V3Rh2Pt3 (space group Pm); MACE-MPA-0 (machine-learned potential); volume: 14.3 Å³/atom
Co<sub>4</sub>Mn<sub>2</sub>Pd<sub>3</sub> (space group C2/m, #12); SevenNet-l3i5 (machine-learned potential); volume: 13.1 Å³/atom
Cu5AgO2 (space group Cm); r2SCAN; volume: 11.7 Å³/atom
AsMo<sub>2</sub>P<sub>2</sub> (space group Cm, #8); r2SCAN; volume: 16.3 Å³/atom
AlS<sub>3</sub>Si (space group P-31m, #162); HSE06+D3; volume: 19.8 Å³/atom
ZrTiAg (space group P4/nmm); r2SCAN+D3(BJ)-ATM; volume: 18.9 Å³/atom
Cs5KH4F2 (space group C2/m); r2SCAN; volume: 28.8 Å³/atom
Al<sub>8</sub>Ir<sub>3</sub>Pt<sub>2</sub>Rh<sub>3</sub> (space group Fmm2, #42); PBEsol; volume: 13.5 Å³/atom
HAlTeO5 (space group C2/c); SCAN+rVV10; volume: 11.3 Å³/atom
AgO<sub>2</sub>Rb (space group Cmcm, #63); HSE06; volume: 21.6 Å³/atom
AgAlO<sub>8</sub>Se<sub>2</sub> (space group C2/m, #12); PBEsol; volume: 13.1 Å³/atom
Fe2Co5Ni5 (space group C2/m); EAM (force field); volume: 11.1 Å³/atom
MgHgPb2S2Se2 (space group P2/m); HSE06; volume: 24.5 Å³/atom
Hf<sub>2</sub>S<sub>4</sub>SeTaTe (space group Cm, #8); r2SCAN+rVV10; volume: 23.4 Å³/atom
AuInSn (space group C2/m, #12); r2SCAN; volume: 24.7 Å³/atom
CsRbPtBi2 (space group Cmcm); PBEsol; volume: 37.7 Å³/atom